[SevenNet-l3i5 (machine-learned potential)] cubic SrScIr₄ (F-43m), +3% biaxial strain in the (001) plane: energy relative to the unstrained cell = 12.26 meV/atom, mean in-plane stress, positive in tension = 3.480 GPa
[MACE-MPA-0 (machine-learned potential)] tetragonal Ca₃Cu₂O₄Cl₂ (I4/mmm), +1% biaxial strain in the (001) plane: energy relative to the unstrained cell = 2.181 meV/atom, mean in-plane stress, positive in tension = 2.305 GPa
[GFN1-xTB (tight binding)] Zr₄SSe₇, two-dimensional structure, +3% biaxial strain in its plane: energy relative to the unstrained cell = 14.48 meV/atom, mean in-plane stress, positive in tension = 1.691 N/m
[GGA-PBE] orthorhombic SnSi₃Ge₄ (Amm2), -3% biaxial strain in the (001) plane: energy relative to the unstrained cell = 17.44 meV/atom, mean in-plane stress, positive in tension = -4.022 GPa
[MACE-MPA-0 (machine-learned potential)] tetragonal KNbO₂S (P4mm), +3% biaxial strain in the (001) plane: energy relative to the unstrained cell = 19.66 meV/atom, mean in-plane stress, positive in tension = 5.307 GPa
[PET-OMat-S (machine-learned potential)] trigonal Al₃AsSb₂ (P3m1), -3% uniaxial strain along [11-20]: energy relative to the unstrained cell = 6.756 meV/atom, uniaxial stress, positive in tension = -2.598 GPa
[PET-MAD-S 1.6 (machine-learned potential)] NaAg3I4 (P-43m), -1.5% biaxial strain in the (001) plane: energy relative to the unstrained cell = 0.388 meV/atom, mean in-plane stress, positive in tension = -0.127 GPa
[rigid-ion Morse (force field)] orthorhombic SrCaTi₂O₆ (Cmmm), +1% biaxial strain in the (001) plane: energy relative to the unstrained cell = 1.801 meV/atom, mean in-plane stress, positive in tension = 2.469 GPa
[GGA-PBEsol] monoclinic GeSiO₄ (C2), -0.75% biaxial strain in the (001) plane: energy relative to the unstrained cell = 0.483 meV/atom, mean in-plane stress, positive in tension = -0.450 GPa
[MEAM (force field)] orthorhombic Fe₂Co (Fmmm), -1.5% biaxial strain in the (010) plane: energy relative to the unstrained cell = 6.805 meV/atom, mean in-plane stress, positive in tension = -6.529 GPa
[PET-OMAD-S (machine-learned potential)] bilayer Ruddlesden-Popper Sr₃Mo₂O₇, +2% biaxial strain in the (001) plane, other dimensions held: energy relative to the unstrained cell = 11.63 meV/atom, mean in-plane stress, positive in tension = 6.644 GPa
[SevenNet-l3i5 (machine-learned potential)] orthorhombic Ti₄CoAl₇ (Imm2), -4.5% biaxial strain in the (001) plane: energy relative to the unstrained cell = 29.63 meV/atom, mean in-plane stress, positive in tension = -7.820 GPa
[GGA-PBE] tetragonal Li₆SiWTe₈ (P-42m), +1.6% biaxial strain in the (001) plane, other dimensions held: energy relative to the unstrained cell = 1.004 meV/atom, mean in-plane stress, positive in tension = 0.270 GPa
[rigid-ion Morse (force field)] MgNiO2 (R-3m), +2.4% biaxial strain in the (0001) plane, other dimensions held: energy relative to the unstrained cell = 13.65 meV/atom, mean in-plane stress, positive in tension = 9.185 GPa
[MEAM (force field)] rhombohedral CoPd (R-3m), -1.5% uniaxial strain along [0001], other dimensions held: energy relative to the unstrained cell = 5.311 meV/atom, uniaxial stress, positive in tension = -8.822 GPa
[GGA-PBEsol] hexagonal Sc₂GaAlO₆ (P-6m2), +1.5% biaxial strain in the (10-10) plane: energy relative to the unstrained cell = 4.286 meV/atom, mean in-plane stress, positive in tension = 4.488 GPa